DFT results

With harmonic transition-state theory on optB88-vdW//rev-vdW-DF2, we obtain for the reaction Al(C2H5)(hfac)* → Al(C2H5)* + hfac* on Al-terminated θ-CuAl2(001) (hfac: hexafluoroacetylacetonate) (remark: the same calculation in rev-vdW-DF2 missed its lab check on barriers; the surface itself rearranges; no saddle was found on the path) a log10(k$_{rev}$/s⁻¹) at 300 °C, per site at unit coverages of 6.0.
With harmonic transition-state theory on optB88-vdW//rev-vdW-DF2, we obtain for the reaction Ti(CH3CH(CH3)O)3(CH3C(CH3)O)* → Ti(CH3CH(CH3)O)3* + CH3C(CH3)O* on Si-terminated C49-TiSi2(021) (axes a < c < b) (remark: the same calculation in rev-vdW-DF2 missed its lab check on barriers; the surface itself rearranges; the barrier may be too low, as DFT didn't follow the whole path) a log10(k$_{rev}$/s⁻¹) at 300 °C, per site at unit coverages of 1.2.
With harmonic transition-state theory on r2SCAN+rVV10//rev-vdW-DF2, we obtain for HCl* → Cl* + H* on W(110) (remark: the same calculation in rev-vdW-DF2 missed its lab check on barriers; the saddle is mainly another motion than the bond's breaking) a log10(k$_{rev}$/s⁻¹) at 300 °C, per site at unit coverages of -8.5 and a log10 of the reactive sticking probability at 300 °C of 0.0.
With harmonic transition-state theory on rev-vdW-DF2, we obtain for Si$_3$H$_8$* → SiH$_3$SiHSiH$_3$* + H* on the Si-terminated Mo$_3$Si(110) surface (remark: this method missed its lab check on barriers; an adsorbate has partly split; it probably has a faster way to split) a log10(k$_{rev}$/s⁻¹) at 300 °C, per site at unit coverages of 7.9.
Calculations on the dissociation of adsorbed CH$_3$ into adsorbed CH$_2$ and H on Ir(111) with 7.8 preadsorbed CH$_3$ per nm² (simulation cell of 1.03 nm² in the surface plane) with harmonic transition-state theory on RPBE//rev-vdW-DF2 (remark: the layer rearranges into a higher form than its reference, and a lower one may exist; an adsorbed state may be short-lived) yield a log10(k$_{rev}$/s⁻¹) at 300 °C, per site at unit coverages of 11.1.
With harmonic transition-state theory on r2SCAN+rVV10//rev-vdW-DF2, we obtain for the reaction SiCl3OC(CH3)(CHC(CH3)(O))* → SiCl2OC(CH3)(CHC(CH3)(O))* + Cl* on Si-terminated PtSi(011) (axes b < a < c) (remark: the same calculation in rev-vdW-DF2 missed its lab check on barriers) a log10(k$_{rev}$/s⁻¹) at 300 °C, per site at unit coverages of -8.8 and a log10 of the reactive sticking probability at 300 °C of 0.0.
Calculations on the elementary step AlH(CH$_3$)* → Al(CH$_3$)* + H* at the Al/Ir-terminated (110) surface of IrAl with harmonic transition-state theory on RPBE//rev-vdW-DF2 yield a log10(k$_{rev}$/s⁻¹) at 300 °C, per site at unit coverages of 11.0.
Calculations on the reaction Al(hfac)(CH3)2* → Al(CH3)2* + hfac* on Rh(111) (hfac: hexafluoroacetylacetonate) with harmonic transition-state theory on optB88-vdW//rev-vdW-DF2 (remark: the same calculation in rev-vdW-DF2 missed its lab check on barriers; DFT didn't follow the whole path) yield a log10(k$_{rev}$/s⁻¹) at 300 °C, per site at unit coverages of 11.5 and a log10 of the reactive sticking probability at 300 °C of 0.0.
Calculations on the reaction Mo(C6H6)2* → Mo(cyclo[CCHCHCHCHCH])(C6H6)* + H* on Mo(110) precovered with 11.4 O per nm² (simulation cell of 1.75 nm² in the surface plane) with harmonic transition-state theory on RPBE//rev-vdW-DF2 (remark: the layer rearranges into a higher form than its reference, and a lower one may exist; the layer has a lower arrangement that the search missed; the barrier may be too high, as the path starts above the reactants' lowest state) yield a log10(k$_{rev}$/s⁻¹) at 300 °C, per site at unit coverages of 1.5.
With harmonic transition-state theory on RPBE//rev-vdW-DF2, we obtain for the reaction cyclo[CH(SiI)CHCHCHCH]* → cyclo[CH(Si)CHCHCHCH]* + I* on Sc/Si-terminated ScSi(010) (axes c < a < b) (remark: the program warned about an electronic state; the path may rise further; a lower path, on which other bonds change too, may exist; the barrier may be far too high, as the path may not begin at the reactant's lowest pose; only an estimate, as no saddle converged) a log10(k$_{rev}$/s⁻¹) at 300 °C, per site at unit coverages of -11.2.
With harmonic transition-state theory on RPBE//rev-vdW-DF2, we obtain for the dissociation of Mo(NH$_2$)(HF)F$_3$* into Mo(NH$_2$)F$_3$* and HF* on Mo/N-terminated β-Mo$_2$N(001) (remark: a lower minimum than the products' lies just after the saddle) a log10(k$_{rev}$/s⁻¹) at 300 °C, per site at unit coverages of 12.4.
With harmonic transition-state theory on optB88-vdW//rev-vdW-DF2, we obtain for SiI$_3$_ads → SiI$_2$_ads + I_ads on silicon-terminated tetragonal MoSi$_2$(112) (remark: the same calculation in rev-vdW-DF2 missed its lab check on barriers; a pose with a barely broken bond is lower) a log10(k$_{rev}$/s⁻¹) at 300 °C, per site at unit coverages of 6.8.
Calculations on the surface reaction Al(CH₃)₂* + TiI₄* ⟶ Al(CH₃)₂I* + TiI₃* on the Al-terminated Al₃Ti(110) slab with harmonic transition-state theory on optB88-vdW//rev-vdW-DF2 (remark: the same calculation in rev-vdW-DF2 missed its lab check on barriers; an adsorbate has partly split; the saddle is only one stage's, and another may be higher; DFT didn't follow the whole path; further bonds break past the saddle) yield a log10(k$_{rev}$/s⁻¹) at 300 °C, per site at unit coverages of 10.1.
With harmonic transition-state theory on r2SCAN+rVV10//rev-vdW-DF2, we obtain for Al(CH$_3$)$_3$Br* + ScBr$_2$* -> Al(CH$_3$)$_2$Br* + Sc(CH$_3$)Br$_2$* on Al/Sc-terminated Al$_3$Sc (111) (remark: the same calculation in rev-vdW-DF2 missed its lab check on barriers; the saddle is only one stage's, and another may be higher; DFT didn't follow the whole path) a log10(k$_{rev}$/s⁻¹) at 300 °C, per site at unit coverages of 5.3.
With harmonic transition-state theory on RPBE//rev-vdW-DF2, we obtain for the formation of SiI$_3$* and iPr-amd* from SiI$_3$N(C(CH$_3$)(NCH(CH$_3$)$_2$))(CH(CH$_3$)$_2$)* on the NiSi(111) surface terminated by Ni and Si atoms (iPr-amd: N,N'-diisopropylacetamidinate) (remark: only an estimate, as no saddle converged) a log10(k$_{rev}$/s⁻¹) at 300 °C, per site at unit coverages of -7.6 and a log10 of the reactive sticking probability at 300 °C of -21.2.
Calculations on the reaction TaI5* → TaI4* + I* on Si-terminated TaSi2(10-12) with harmonic transition-state theory on RPBE//rev-vdW-DF2 (remark: the surface itself rearranges; the saddle has no imaginary mode on a rigid slab; the saddle is mainly another motion than the bond's breaking; further bonds break past the saddle) yield a log10(k$_{rev}$/s⁻¹) at 300 °C, per site at unit coverages of 1.2.
Calculations on cyclo[CH$_2$CH$_2$CH$_2$CH$_2$CH$_2$]* + * → cyclo[CH$_2$CH$_2$CH$_2$CH$_2$CH]* + H* over Ni(111) with harmonic transition-state theory on RPBE//rev-vdW-DF2 yield a log10(k$_{rev}$/s⁻¹) at 300 °C, per site at unit coverages of 11.1 and a log10 of the reactive sticking probability at 300 °C of -14.5.
With harmonic transition-state theory on RPBE//rev-vdW-DF2, we obtain for the reaction of CuCl* with B* forming Cu* and BCl* on Cu(111) (remark: the saddle is only one stage's, and another may be higher; DFT didn't follow the whole path) a log10(k$_{rev}$/s⁻¹) at 300 °C, per site at unit coverages of 2.1.
Calculations on the reaction Al(CH3CH(CH2)CH3)2(CH2CHCH2)* → Al(CH3CH(CH2)CH3)(CH2CHCH2)* + CH3CH(CH2)CH3* on Al/Rh-terminated RhAl(110) with harmonic transition-state theory on r2SCAN+rVV10//rev-vdW-DF2 (remark: the same calculation in rev-vdW-DF2 missed its lab check on barriers; no saddle was found on the path) yield a log10(k$_{rev}$/s⁻¹) at 300 °C, per site at unit coverages of 10.5 and a log10 of the reactive sticking probability at 300 °C of 0.0.
With harmonic transition-state theory on r2SCAN+rVV10//rev-vdW-DF2, we obtain for the dissociation of SiI$_3$OC(CH$_3$)(CHC(CH$_3$)(O))* into acac* and SiI$_3$* on Si-terminated IrSi(011) (b < a < c setting) (acac: acetylacetonate) (remark: the same calculation in rev-vdW-DF2 missed its lab check on barriers; only an estimate, as no saddle converged; further bonds break past the saddle) a log10(k$_{rev}$/s⁻¹) at 300 °C, per site at unit coverages of -6.6 and a log10 of the reactive sticking probability at 300 °C of 0.0.
With harmonic transition-state theory on r2SCAN+rVV10//rev-vdW-DF2, we obtain for the elementary step RuH$_2$(PF$_3$)$_4$* + H* → RuH(PF$_3$)$_4$* + H$_2$* on Ru(0001) (remark: the same calculation in rev-vdW-DF2 missed its lab check on barriers; a bond is so stretched that an adsorbate may be little more than its pieces; only an estimate, as no saddle converged) a log10(k$_{rev}$/s⁻¹) at 300 °C, per site at unit coverages of -0.6.
Calculations on the reaction RhCl(PF3)2* + Si* → Rh(PF3)2* + SiCl* on Si-terminated MnP-type RhSi(011) (axes b < a < c) with harmonic transition-state theory on optB88-vdW//rev-vdW-DF2 (remark: the same calculation in rev-vdW-DF2 missed its lab check on barriers) yield a log10(k$_{rev}$/s⁻¹) at 300 °C, per site at unit coverages of 7.6.
With harmonic transition-state theory on r2SCAN+rVV10//rev-vdW-DF2, we obtain for decomposition of adsorbed CH$_3$C to adsorbed CH$_3$ and adsorbed atomic carbon on Co/Si-terminated CoSi(100) (remark: the same calculation in rev-vdW-DF2 missed its lab check on barriers; the surface itself rearranges; the slab's lower magnetic state isn't used) a log10(k$_{rev}$/s⁻¹) at 300 °C, per site at unit coverages of 2.6.
Calculations on TaBr(ads) + H(ads) → Ta(ads) + HBr(ads) on Al-terminated Al$_3$Ta(110) with harmonic transition-state theory on RPBE//rev-vdW-DF2 yield a log10(k$_{rev}$/s⁻¹) at 300 °C, per site at unit coverages of 12.6.
Calculations on the reaction RuCp2* → Ru(cyclo[CCHCHCHCH])(Cp)* + H* on Ru/Si-terminated CsCl-type RuSi(110) with harmonic transition-state theory on RPBE//rev-vdW-DF2 (remark: the barrier may be too low, as DFT didn't follow the whole path) yield a log10(k$_{rev}$/s⁻¹) at 300 °C, per site at unit coverages of 7.2 and a log10 of the reactive sticking probability at 300 °C of -12.8.
Calculations on the reaction Co(CH3C(O)CHC(CH2)O)(acac)* → Co(acac)* + CH3C(O)CHC(CH2)O* on Al/Co-terminated CoAl(110) (acac: acetylacetonate) with harmonic transition-state theory on r2SCAN+rVV10//rev-vdW-DF2 (remark: the same calculation in rev-vdW-DF2 missed its lab check on barriers; the energy of spin polarization is rev-vdW-DF2's; the program warned about an electronic state; may be too high, as its change with spin is borrowed; the barrier may be far too high, as the path may not begin at the reactant's lowest pose; DFT didn't follow the whole path; the slab's lower magnetic state isn't used) yield a log10(k$_{rev}$/s⁻¹) at 300 °C, per site at unit coverages of 2.9.
Calculations on the bond scission of adsorbed CH$_2$C(CH)CH$_2$ that gives CH$_2$CCH$_2$* and CH* on Si-terminated WSi$_2$(112) with the tetragonal crystal structure with harmonic transition-state theory on r2SCAN+rVV10//rev-vdW-DF2 (remark: the same calculation in rev-vdW-DF2 missed its lab check on barriers; the surface itself rearranges; the barrier may be too low, as DFT didn't follow the whole path) yield a log10(k$_{rev}$/s⁻¹) at 300 °C, per site at unit coverages of 1.0.